DFT results

r²SCAN+rVV10 shifted to the HSE06 gap gives Cs4HgAs2 (space group R-3m) a refractive index at 589 nm (across c) of 2.66 and a refractive index at 589 nm (along c) of 3.63.